r2SCAN+rVV10 run on α-cristobalite SiO2(101) with 4.9 single silanols per nm², band of the O-H stretch of OH bonded to Ta (one mode per cell) at the reacting site after the step Ta-O-H* + HfCl4 → Ta-O-HfCl3* + HCl (earlier: TaCl5 binds at O-H and loses Cl as HCl, then H2O replaces the grafted group's Cl with OH, releasing HCl (four times)), 1.6 nm² cell (remark: the product may have lower forms) finished: avg. bond length (stretching bonds) = 0.961 Å, k_∥ (Cartesian, interatomic, along the bond) = 50.5 eV/Å²